Calculated properties

Q: What does LAK on r2SCAN geometries give for F-43m InAs containing 5.6×10²⁰ cm⁻³ of Zr_In defects (3.12% of In sites) (periodic array of neutral dopants, at the undoped r2SCAN+rVV10 lattice, site symmetry 222, no spin-orbit coupling) (remark: not checked against measurements; another form is close in energy, and other methods may prefer it; dopant states pin the Fermi level, so the carrier count is an estimate)?
A: The Zr character of the CBM is 0.5 % and the CBM spin splitting (minority − majority) is 0.010 eV.